Calculated properties

- the reaction Ru(CH3)Cp(CO)2(g) + 2 H2(g) → Ru(s) + 3 C2H4(g) + 2 CO(g): ωB97M-V with measured sublimation enthalpies (remark: this method missed its lab check) 298 K reaction enthalpy 0.93 eV
- reaction Rh(C2H4)2Cp(g) + 49/2 O3(g) → Rh(s) + 9 CO2(g) + 49/2 O2(g) + 13/2 H2O(g): CCSD(T) with measured sublimation enthalpies 298 K reaction enthalpy -91.97 eV
- deposition of solid Mo from gaseous Mo(CH2CHCH2)4 and O3 by Mo(CH2CHCH2)4 + 8 O3 → Mo + 12 CO2 + 10 H2, with all other species gaseous: ωB97M-V with measured sublimation enthalpies (remark: this method missed its lab check) 298 K reaction enthalpy -66.47 eV
- reaction 3 Ir(CH2CHCH2)3(g) + 5 SiH3CH3(g) → Ir3Si5(s) + 9 CH3CHCH2(g) + 5/2 C2H4(g) + 11/2 H2(g): CCSD(T) with measured sublimation enthalpies and rev-vdW-DF2's formation energy of the solid 298 K reaction enthalpy -7.31 eV
- reaction Sc(Me-amd)Cp2(g) + 4 [Al(CH3)2Cl]2(g) → Al3Sc(s) + AlCp(g) + 4 Al(CH3)Cl2(g) + 17/5 CpH(g) + CH3NCCH2(g) + HCN(g) + 59/5 H2(g), Me-amd: N,N'-dimethylacetamidinate: ωB97M-V with measured sublimation enthalpies and rev-vdW-DF2's formation energy of the solid (remark: this method missed its lab check) 298 K reaction enthalpy 18.83 eV
- the reaction Ir(MeCp)(chd)(g) + 9/4 (CH3)3CNH2(g) → Ir(s) + 75/8 C2H4(g) + 9/4 HCN(g), chd: 1,3-cyclohexadiene: ωB97M(2) with measured sublimation enthalpies (remark: the same calculation in ωB97M-V missed its lab check) 298 K reaction enthalpy 9.95 eV
- the reaction MoBr4(g) + 8 SiH3Cl(g) → MoSi2(s) + 2 SiBr2(g) + 4 SiCl2(g) + 12 H2(g): ωB97M-V with measured sublimation enthalpies and rev-vdW-DF2's formation energy of the solid (remark: this method missed its lab check) 298 K reaction enthalpy 3.30 eV
- IrF6/SiH3CH3 process 4 IrF6 (gas) + 11 SiH3CH3 (gas) -> Ir4Si5 (solid) + 6 SiF4 (gas) + 11 H2 (gas) + 11 CH4 (gas): ωB97M(2) with measured sublimation enthalpies and rev-vdW-DF2's formation energy of the solid (remark: the same calculation in ωB97M-V missed its lab check) 298 K reaction enthalpy -69.09 eV
- reaction Ni(Me-amd)2(g) + 2 SiH3N(CH3)2(g) → NiSi2(s) + 2 CH3NC(CH3)NCH2(g) + 2 CH3NCH2(g) + 5 H2(g), Me-amd: N,N'-dimethylacetamidinate: ωB97M-V with measured sublimation enthalpies and rev-vdW-DF2's formation energy of the solid (remark: this method missed its lab check) 298 K reaction enthalpy 2.86 eV
- reaction NbCp(CO)4(g) + 16/3 SiH2Cl2(g) → NbSi2(s) + 10/3 SiHCl3(g) + 5/3 CH3CCH(g) + 4 CO(g) + 5/2 H2(g) + 2/3 HCl(g): ωB97M-V with measured sublimation enthalpies and rev-vdW-DF2's formation energy of the solid (remark: this method missed its lab check) 298 K reaction enthalpy 2.19 eV
- reaction Pt(CH3)3Cp(g) + SiH2I2(g) → PtSi(s) + CpH(g) + 3/2 C2H4(g) + H2(g) + 2 HI(g): ωB97M(2) with measured sublimation enthalpies and rev-vdW-DF2's formation energy of the solid (remark: the same calculation in ωB97M-V missed its lab check) 298 K reaction enthalpy -0.12 eV
- reaction Co(CO)3(NO)(g) + 2 SiH4(g) → CoSi2(s) + 3 CO(g) + 4 H2(g) + NO(g): ωB97M(2) with measured sublimation enthalpies and rev-vdW-DF2's formation energy of the solid (remark: the same calculation in ωB97M-V missed its lab check) 298 K reaction enthalpy 2.50 eV
- reaction Co(acac)3(g) + SiH3CH3(g) → CoSi(s) + 13/5 CH2CCHCCH(g) + 3 CO2(g) + 83/10 H2(g), acac: acetylacetonate: ωB97M(2) with measured sublimation enthalpies and rev-vdW-DF2's formation energy of the solid (remark: the same calculation in ωB97M-V missed its lab check) 298 K reaction enthalpy 11.82 eV
- reaction 8 AlH3(N(CH3)3)(g) + TaI5(g) → Al3Ta(s) + 5 AlH2I(g) + 8 N(CH3)3(g) + 7 H2(g): ωB97M(2) with measured sublimation enthalpies and rev-vdW-DF2's formation energy of the solid (remark: the same calculation in ωB97M-V missed its lab check) 298 K reaction enthalpy 2.50 eV
- reaction Ti(N(CH3)2)4(g) + 2 SiHCl3(g) → TiSi2(s) + 4 CH3NCH2(g) + 6 HCl(g): CCSD(T) with measured sublimation enthalpies and rev-vdW-DF2's formation energy of the solid 298 K reaction enthalpy 8.50 eV
- the reaction 1/2 [Cu(Me-amd)]2(g) + 3 Al(CH3)3(g) → CuAl2(s) + Al(Me-amd)(CH3)2(g) + 7 CH3(g), Me-amd: N,N'-dimethylacetamidinate: ωB97M-V with measured sublimation enthalpies and rev-vdW-DF2's formation energy of the solid (remark: this method missed its lab check) 298 K reaction enthalpy 9.84 eV
- reaction RhH(PF3)4(g) + SiH2Cl2(g) → RhSi(s) + 4 PF3(g) + 1/2 H2(g) + 2 HCl(g): CCSD(T) with measured sublimation enthalpies and rev-vdW-DF2's formation energy of the solid 298 K reaction enthalpy 1.58 eV
- reaction Co(CO)3(NO)(g) + HCHO(g) → Co(s) + CO2(g) + 3 CO(g) + H2(g) + 1/2 N2(g): ωB97M-V with measured sublimation enthalpies (remark: this method missed its lab check) 298 K reaction enthalpy -3.33 eV
- reaction Rh(C2H4)2Cp(g) + 2 AlH(CH3)2(g) → RhAl(s) + AlCp(g) + 1/3 CH2CHCCH(g) + 2 C2H4(g) + H2(g) + 8/3 CH4(g): ωB97M-V with measured sublimation enthalpies and rev-vdW-DF2's formation energy of the solid (remark: this method missed its lab check) 298 K reaction enthalpy -2.73 eV
- reaction Ta((CH3)3CN)(N(CH3)2)3(g) + 2/3 Si3H8(g) → TaSi2(s) + CH3C(CH2)CH3(g) + 2 CH3NCH2(g) + 2 HCN(g) + 37/6 H2(g): CCSD(T) with measured sublimation enthalpies and rev-vdW-DF2's formation energy of the solid 298 K reaction enthalpy 4.79 eV
- reaction Al(CH3)3(g) + RuO4(g) → RuAl(s) + 3/2 C2H6(g) + 2 O2(g): ωB97M-V with measured sublimation enthalpies and rev-vdW-DF2's formation energy of the solid (remark: this method missed its lab check) 298 K reaction enthalpy -1.70 eV
- reaction Ni(Me-amd)2(g) + 3 SiH2Cl2(g) → NiSi(s) + 2 CH3NC(CH3)NCH2(g) + 2 SiHCl3(g) + 3 H2(g), Me-amd: N,N'-dimethylacetamidinate: ωB97M-V with measured sublimation enthalpies and rev-vdW-DF2's formation energy of the solid (remark: this method missed its lab check) 298 K reaction enthalpy 0.11 eV